CoNi5Zn6 [#65], (010) face, 17.4-Å-thick slab by r²SCAN → mean nearest-neighbour (NN) spacing 2.450 Å, distance between the top and bottom atomic planes of the slab 16.24 Å, min. internuclear distance 2.407 Å
Mg4RhNi [#97], (100) face, 9.3-Å-thick slab by r²SCAN → mean nearest-neighbour (NN) spacing 2.589 Å, distance between the top and bottom atomic planes of the slab 8.218 Å, min. internuclear distance 2.552 Å
TiWN [#109], (110) face, 6.0-Å-thick slab by r²SCAN → mean nearest-neighbour (NN) spacing 1.975 Å, distance between the top and bottom atomic planes of the slab 4.593 Å, min. internuclear distance 1.873 Å
La8PtAu2 [#12], (110) face, 5.0-Å-thick slab by r²SCAN → mean nearest-neighbour (NN) spacing 2.960 Å, distance between the top and bottom atomic planes of the slab 4.211 Å, min. internuclear distance 2.786 Å
MnAsSe [P21/c], (001) surface, 8.0 Å film by PBEsol → mean nearest-neighbour (NN) spacing 2.298 Å, distance between the top and bottom atomic planes of the slab 6.464 Å, min. internuclear distance 2.260 Å
TiPd2In [#194], (10-10) face, 7.6-Å-thick slab by r²SCAN → mean nearest-neighbour (NN) spacing 2.672 Å, distance between the top and bottom atomic planes of the slab 6.255 Å, min. internuclear distance 2.651 Å
Ag2CuInS4 [I-4], (100) surface, 11.2 Å film by r²SCAN → mean nearest-neighbour (NN) spacing 2.319 Å, distance between the top and bottom atomic planes of the slab 11.83 Å, min. internuclear distance 2.066 Å
HfNbSn [#139], (001) face, 22.7-Å-thick slab by r²SCAN → mean nearest-neighbour (NN) spacing 2.879 Å, distance between the top and bottom atomic planes of the slab 19.77 Å, min. internuclear distance 2.866 Å
La2Cu3Si [#194], (10-10) face, 4.8-Å-thick slab by r²SCAN → mean nearest-neighbour (NN) spacing 2.635 Å, distance between the top and bottom atomic planes of the slab 3.491 Å, min. internuclear distance 2.441 Å
AlBN2 [#160], (11-20) face, 5.7-Å-thick slab by HSE06 → mean nearest-neighbour (NN) spacing 1.542 Å, distance between the top and bottom atomic planes of the slab 4.695 Å, min. internuclear distance 1.443 Å
Ti2Pd2Sn [#166], (10-11) face, 7.4-Å-thick slab by r²SCAN → mean nearest-neighbour (NN) spacing 2.580 Å, distance between the top and bottom atomic planes of the slab 6.386 Å, min. internuclear distance 2.394 Å
CaCu2Si [R-3m], (10-10) surface, 3.5 Å film by r²SCAN → mean nearest-neighbour (NN) spacing 2.411 Å, distance between the top and bottom atomic planes of the slab 3.910 Å, min. internuclear distance 2.184 Å
TbScGe [I4/mmm], (001) surface, 7.7 Å film by PBEsol → mean nearest-neighbour (NN) spacing 2.936 Å, distance between the top and bottom atomic planes of the slab 5.306 Å, min. internuclear distance 2.887 Å
RhPtGe [#216], (110) face, 10.1-Å-thick slab by r²SCAN → mean nearest-neighbour (NN) spacing 2.461 Å, distance between the top and bottom atomic planes of the slab 8.231 Å, min. internuclear distance 2.412 Å
HfNiSi3 [#65], (100) face, 3.9-Å-thick slab by r²SCAN → mean nearest-neighbour (NN) spacing 2.383 Å, distance between the top and bottom atomic planes of the slab 2.921 Å, min. internuclear distance 2.279 Å
HfSn2S4Se2 [C2/m], sheet, 2 layers by r²SCAN+D3(BJ) → mean nearest-neighbour (NN) spacing 2.595 Å, out-of-plane distance between the outermost atoms 9.358 Å, average interlayer spacing 6.095 Å
ordered W0.8Mo0.2 [#87], (100) face, 3.5-Å-thick slab by r²SCAN → mean nearest-neighbour (NN) spacing 2.488 Å, distance between the top and bottom atomic planes of the slab 2.040 Å, min. internuclear distance 2.442 Å
VMo6 [R-3m], (0001) surface, 12.6 Å film by r²SCAN → mean nearest-neighbour (NN) spacing 2.568 Å, distance between the top and bottom atomic planes of the slab 11.16 Å, min. internuclear distance 2.386 Å
Zr2InN [Cmcm], (001) surface, 9.2 Å film by r²SCAN → mean nearest-neighbour (NN) spacing 2.391 Å, distance between the top and bottom atomic planes of the slab 7.407 Å, min. internuclear distance 2.197 Å
InBiO2, (10-10) film, about 9 Å thick (on the ordered crystal's own axes), with Au for the outermost Bi by PBEsol → mean nearest-neighbour (NN) spacing 2.179 Å, out-of-plane distance between the outermost atoms 7.114 Å, substituent–host nearest-neighbor distance in the film 2.038 Å
CsAgCdTe2 [I-4m2], (100) surface, 6.8 Å film by r²SCAN → mean nearest-neighbour (NN) spacing 2.946 Å, distance between the top and bottom atomic planes of the slab 5.340 Å, min. internuclear distance 2.675 Å
Y5InSe4 [#87], (110) face, 12.9-Å-thick slab by r²SCAN → mean nearest-neighbour (NN) spacing 2.822 Å, distance between the top and bottom atomic planes of the slab 12.09 Å, min. internuclear distance 2.708 Å
Cs2PdS2 [#36], (100) face, 3.7-Å-thick slab by r²SCAN → mean nearest-neighbour (NN) spacing 2.673 Å, distance between the top and bottom atomic planes of the slab 2.817 Å, min. internuclear distance 2.169 Å
Ti2Ga [Cmcm], (001) surface, 9.1 Å film by r²SCAN → mean nearest-neighbour (NN) spacing 2.718 Å, distance between the top and bottom atomic planes of the slab 7.030 Å, min. internuclear distance 2.675 Å
SrAg2Te2 [#139], (100) face, 6.3-Å-thick slab by r²SCAN → mean nearest-neighbour (NN) spacing 2.848 Å, distance between the top and bottom atomic planes of the slab 5.155 Å, min. internuclear distance 2.661 Å
Au2Cu3Al2 [#12], (001) face, 6.3-Å-thick slab by r²SCAN → mean nearest-neighbour (NN) spacing 2.539 Å, distance between the top and bottom atomic planes of the slab 4.746 Å, min. internuclear distance 2.493 Å
BeCdO2 [#122], (110) face, 9.8-Å-thick slab by HSE06 → mean nearest-neighbour (NN) spacing 1.742 Å, distance between the top and bottom atomic planes of the slab 8.646 Å, min. internuclear distance 1.529 Å
Sc6ZnAl5 [#65], (010) face, 21.2-Å-thick slab by r²SCAN → mean nearest-neighbour (NN) spacing 2.899 Å, distance between the top and bottom atomic planes of the slab 19.31 Å, min. internuclear distance 2.868 Å
BaIr8P4 [#87], (110) face, 22.0-Å-thick slab by r²SCAN → mean nearest-neighbour (NN) spacing 2.353 Å, distance between the top and bottom atomic planes of the slab 20.19 Å, min. internuclear distance 2.218 Å
In3Te [#123], (110) face, 5.6-Å-thick slab by r²SCAN → mean nearest-neighbour (NN) spacing 3.252 Å, distance between the top and bottom atomic planes of the slab 3.386 Å, min. internuclear distance 3.245 Å
ordered Mg0.5Hg0.25Zn0.25S [#121], (100) face, 14.2-Å-thick slab by HSE06 → mean nearest-neighbour (NN) spacing 2.423 Å, distance between the top and bottom atomic planes of the slab 15.10 Å, min. internuclear distance 2.120 Å
Y2GaTe [#63], (001) face, 8.2-Å-thick slab by r²SCAN → mean nearest-neighbour (NN) spacing 2.922 Å, distance between the top and bottom atomic planes of the slab 6.973 Å, min. internuclear distance 2.615 Å